DFT results

formula, symmetry, case, theory, remark, result, observed
Cd5STe2Se2, Cm, -, rMS-RPBEl, doubtful: it includes the strain energy of another functional's geometry, E_f -0.33 eV atom⁻¹, -
Ni3AgCu4, No. 25, "neutral nickel antisite on the silver site (Ni_Ag), supercell size: 32 atoms, reference: pure elements", PBEsol, -, formation energy E_f -0.32 eV, -
Sc2SeS, No. 194, -, HSE06, doubtful: it includes the strain energy of another functional's geometry, E_f -1.96 eV atom⁻¹, -
Cu2ZnGeS2Se2, No. 42, "neutral copper antisite on the sulfur site (Cu_S), supercell size: 40 atoms, reference: pure elements", PBEsol, doubtful, formation energy E_f 3.08 eV, -
AgHgF6, No. 2, "neutral vacant mercury site (Va_Hg), supercell of 32 atoms", MVS, -, DOS within ~0.4 eV of EF 0.261 states/eV per atom, -
Zr4CoGa, P4/mcc, -, PBEsol, -, lowest Γ-point phonon frequency excluding acoustic modes (imaginary reported as negative) 59.85 cm^-1, -
AgAlSnSe4, No. 82, "arsenic-on-selenium substitution (As_Se), substitution level 1/20", PBEsol, doubtful, theoretical largest gap near EF 0.511 eV, undoped AgAlSnSe4 (tetragonal): band gap 1.85 eV
Ta3Nb8, No. 12, "neutral vacant niobium site (Va_Nb) (next to 4 Nb and 4 Ta), supercell of 33 atoms", r²SCAN, -, mean outward displacement of first-shell atoms from the defect site -0.103 Å; largest host-atom relaxation distance 0.150 Å, -
LaZrN2, No. 166, -, r2SCAN+rVV10, -, DOS within ~0.4 eV of EF 0.269 states/eV per atom, -
Co2Sb3, No. 167, -, r²SCAN, "doubtful: the average over energy may be far from the value at the Fermi level itself, and can even change the other way", DOS within ~0.4 eV of EF 0.650 states/eV per atom, -
CaY2Rh9, No. 12, "neutral vacant rhodium site (Va_Rh) (site 1 of 3), supercell of 36 atoms", PBEsol, -, DOS within ~0.4 eV of EF 1.028 states/eV per atom, -
WRu6Al5(010) surface, No. 65, 12.7 Å slab, MGGAC, -, theoretical energy band gap 0.00 eV, -
β-B3Si, -, "iron-on-silicon substitution (Fe_Si) (site 1 of 2), substitution level 1/8", HSE06, -, substitutional energy 2.30 eV, -
D022 Pd3In, -, "silver-on-indium substitution (Ag_In), substitution level 1/8", PBEsol, -, DOS within ~0.4 eV of EF 0.707 states/eV per atom, -
Pb3Hg3SeTe5, Cm, -, r²SCAN, -, cell parameter a 17.15 Å; lattice parameter b 4.597 Å; c lattice constant 11.44 Å; mass per unit volume 7.439 g/cm^3; mean nearest-neighbor separation 2.870 Å; cell angle beta (conventional cell) 106.1 °, -
ScNi2P2, No. 139, "neutral scandium antisite on the nickel site (Sc_Ni), supercell size: 25 atoms, reference: pure elements", SevenNet-l3i5 (machine-learned potential), -, formation energy E_f 0.67 eV, -